DFT results

HSE06 with spin-orbit coupling run on tetragonal CuOSbTh (P4/nmm, No. 129) finished: inversion energy by HSE06 (negative if inverted) = -0.31 eV, topological band gap by HSE06 = 0.00 eV
r²SCAN+rVV10 run on Li2BeSe2 (P2/m) finished: volume = 16.9 Å³ per atom
PBEsol run on hexagonal ReSiTi (P6̄2m, No. 189) finished: product of λ and the phonons' mean square energy = 199 meV², logarithmic mean energy of the phonons that couple = 25.9 meV
PBEsol run on Sc5Ga3 (P63/mcm) finished: net magnetic moment = 0.00 μB per atom
r2SCAN run on tetragonal H₂PdZr₂ (I4/mmm, No. 139) finished: volume = 12.9 Å³ per atom
PBE run on tetragonal Be₄NiRuTi₂ (P4/mmm, No. 123) finished: formation energy = -0.31 eV per atom
r²SCAN+rVV10 run on KY2InTe4 (R-3m) finished: formation energy = -1.40 eV per atom
r²SCAN, averaged at 300 K run on double perovskite Ca₂InNbO₆ finished: mean hole mass = 4.56 mₑ
r²SCAN+rVV10 run on Y3BiO4Cl4 (Pmm2) finished: formation energy = -3.01 eV per atom
r²SCAN+rVV10 run on tetragonal Ag₂InTe₄Tl (I4̄2m, No. 121) finished: volume = 34.0 Å³ per atom
r²SCAN+rVV10 run on orthorhombic Be₂F₇K₃ (P2₁2₁2, No. 18), treated as non-magnetic finished: volume = 14.7 Å³ per atom
PBEsol run on orthorhombic HoZn₂ (Imma, No. 74) finished: rise of pressure for each kelvin at fixed volume and 300 K by PBEsol = 3.45 MPa/K, product of the bulk modulus and the squared mean linear expansion at 300 K by PBEsol = 16.6 J/(m³ K²)
HSE06 run on rhombohedral AsTe₂Tl (R3̄m, No. 166) finished: calculated least direct gap = 0.71 eV
r²SCAN, for the best-conducting or the mean polarisation run on hexagonal SrTl₂ (P6₃/mmc, No. 194) (remark: above a zero of ε1 at 0.38 eV that is too damped to count) finished: energy of the lowest plasmon for the best-conducting or the mean polarisation = 9.82 eV
Boltzmann equation in r²SCAN run on trigonal LaO₉Pa₃ (P3m1, No. 156), temperature: 300 finished: mean lattice thermal conductivity in r2SCAN at 300 K = 4.8 W/(m K)
HSE06 run on Sr2H2(BH4)Br (R3m) finished: calculated band gap = 4.22 eV
r²SCAN+rVV10 run on tetragonal CaLiN₄PSi (I4̄, No. 82) finished: formation energy = -1.28 eV per atom
r²SCAN+rVV10 run on orthorhombic N₂NaNi₂Sr (Pmmm, No. 47) finished: formation energy = -0.36 eV per atom
r²SCAN+rVV10, averaged at 300 K run on trigonal I₂Pb₂S₃Sn₂ (P3̄m1, No. 164) finished: mean hole mass = 0.19 mₑ
DD-RSH-CAM with spin-orbit coupling run on tetragonal CdCl₂Cs₂I₂ (I4/mmm, No. 139) finished: calculated band gap = 4.57 eV
r2SCAN run on tetragonal Au₂BaSb₂ (I4/mmm, No. 139) finished: share of sunlight that a flat surface absorbs = 39 %, plasmonic quality −ε1/ε2 at 633 nm = 0.39, reflectance at 633 nm = 58 %, transmittance of daylight through a film 10 nm thick = 54 %, contrast of the reflectance between polarisations at 633 nm = 40 points, ratio of the second-greatest to the greatest of the three principal plasma energies = 1
r²SCAN, from the optical spectrum run on tetragonal B₂SiTaW₄ (I4/mcm, No. 140) finished: plasma energy of the free electrons = 5.14 eV
PBEsol run on rhombohedral AlFe₄ (R3̄m, No. 166) finished: phonon-limited resistivity at 300 K along the best direction = 19.12 μΩ cm, mean spin polarisation of a current that phonons alone scatter = 48 %, size of the mean spin polarisation of a current that phonons alone scatter = 48 %, largest spin polarisation along any direction of a current that phonons alone scatter = 50 %
r²SCAN+U run on rhombohedral CrF₆La (R3̄, No. 148) finished: formation energy = -3.74 eV per atom
r2SCAN run on Li2PbO3 (C2/c) finished: density-of-states mass of the electrons = 0.37 mₑ, electron mass in the lightest direction = 0.33 mₑ, electron mass in the heaviest direction = 0.43 mₑ, electrons' distance to the next band at their edge = 3.75 eV, density-of-states mass of the holes = 3.84 mₑ, hole mass in the lightest direction = 1.05 mₑ
r²SCAN+D4 run on orthorhombic FNO (P2₁2₁2₁, No. 19) finished: volume = 14.1 Å³ per atom
an optimally tuned hybrid with spin-orbit coupling run on triclinic Cl₆SZr (P1̄, No. 2) finished: calculated band gap = 5.81 eV
time-dependent LDA run on RbAlS2 (I4/mcm) finished: main peak of electron energy loss by TDDFT = 20.6 eV
r2SCAN run on orthorhombic CuKSe₃Zr (Cmcm, No. 63) finished: mean electron effective mass = 0.71 electron masses
r2SCAN run on trigonal B₂F₇Li (P3, No. 143) finished: calculated band gap = 8.44 eV
r2SCAN run on rhombohedral AgCl₃Pb (R3c, No. 161) finished: electronic permittivity = 4.11
phonons alone in PBEsol, at 300 K run on tetragonal AgAu (P4/nmm, No. 129) finished: mean free path of electrons at 300 K = 38.9 nm